Simulation summary

Task: estimate the GGA-PBEsol result for theta-tantalum mononitride (+2.25% [1-100] uniaxial strain, lateral dimensions fixed).
Answer: density of states N(E) averaged over approximately EF ± 0.2 eV 0.032 states/eV per atom, strain energy per atom 10.76 meV atom⁻¹ and uniaxial stress σ (positive in tension) 14.18 GPa